First-principles data

Crystal	Case	Method	Remark	²⁹Si A-tensor principal component of least magnitude [MHz]	²⁹Si hyperfine parameter A2 (principal values ordered by magnitude) [MHz]	Silicon-29 hyperfine interaction along the principal axis of strongest coupling [MHz]
3C-SiC	vacancy-phosphorus pair (V_{Si}–P_{Si}), 3C polytype, charge -1, spin 1, about Cs symmetry, nucleus: Si with 4 C at 1.83 to 1.91 Å, 1.83 Å from the atom with the most spin, mean of 2 alike	hybrid DFT (HSE06)	the isotropic part lacks core polarization	10.9	11.7	12.4